Simulation summary

eulytine-type Bi4Ge3O12, vacancy on the O sublattice (V(O)); hybrid DFT (HSE06) (remark: further charges may be stable); transition level (+2/0) above E_v: 2.03 eV; transition level (+2/0) below E_c: 2.93 eV